At the r²SCAN level, fcc Cu(111) with 7.9 nm⁻² of F, randomly deposited and then annealed (mean of 2 samples, 89 Å² surface cell) shows a mean interatomic distance of bonded Cu–F pairs linking added atoms and substrate of 2.02 angstrom.